Calculated properties

Q: What does r2SCAN+rVV10 give for one bromine atom on free-standing monolayer hexagonal BN with a four-atom pore made by removing one N and its three neighbours (at its lowest-energy site) (remark: bonds of the sheet break open)?
A: The theoretical band gap at Γ for a periodic sheet of 68 atoms is 0.84 eV.

Q: What does HSE06-D3(BJ) on r2SCAN+rVV10 geometries give for free-standing monolayer 1H-MoTe2 with one Te vacancy in the upper face (in a periodic sheet of 62 atoms)?
A: The theoretical gap between the filled and empty levels at Γ is 1.37 eV.

Task: estimate the HSE06-D3(BJ) on r2SCAN+rVV10 geometries result for one HF molecule on a free-standing h-BN sheet one atomic layer thick with a hole made by removing one N atom and its three nearest neighbours, its 6 edge atoms each bearing a single H (physically adsorbed).
Answer: theoretical band gap at Γ for a periodic sheet of 74 atoms 5.61 eV

Q: What does r2SCAN+rVV10 give for single H<sub>2</sub> on free-standing 1L 1H-MoS<sub>2</sub> (one molecule) with a one-ring hole of three Mo and three S columns (chemisorbed) (remark: one such state, which may not be the lowest)?
A: The theoretical band gap at Γ for a periodic sheet of 72 atoms is 0.51 eV.

Task: estimate the r2SCAN+rVV10 result for Br/1H-MoS<sub>2</sub> (one Br atom, free-standing monolayer, one top-side V_S) (at the saddle point for passage through the sheet) (remark: bonds of the sheet break open).
Answer: theoretical band gap at Γ for a periodic sheet of 80 atoms 0.38 eV

Task: estimate the HSE06-D3(BJ) on r2SCAN+rVV10 geometries result for one S atom on free-standing monolayer 1H-MoS2 with two S vacancies, one in each face and as close as they can be (at its landing site).
Answer: theoretical band gap at Γ for a periodic sheet of 79 atoms 1.72 eV

Q: What does HSE06-D3(BJ) on r2SCAN+rVV10 geometries give for one Si atom on free-standing monolayer h-BN with a 21.8° tilt boundary of pentagons and heptagons, with B-B bonds (the relaxed defect's two sides differ, and one is called the upper, where it lands from below) (remark: the gap may be that of the cell's other boundary)?
A: The theoretical band gap at Γ for a periodic sheet of 96 atoms is 2.97 eV.

Task: estimate the HSE06-D3(BJ) on r2SCAN+rVV10 geometries result for C/1H-MoS<sub>2</sub> (one C atom, free-standing monolayer, one top-side V_S) (where it lands from below) (remark: bonds of the sheet break open).
Answer: theoretical band gap at Γ for a periodic sheet of 80 atoms 1.82 eV

Task: estimate the r2SCAN+rVV10 result for one N atom on free-standing monolayer 1H-WS<sub>2</sub> with a double S vacancy spanning both faces at minimum separation (at the saddle point for passage through the sheet) (remark: bonds of the sheet break open).
Answer: theoretical band gap at Γ for a periodic sheet of 79 atoms 0.30 eV